| Crystal | Space group | Theory | Bulk modulus B0 [GPa] |
|---|---|---|---|
| TiTaAuB | Cmcm | r2SCAN | 213 |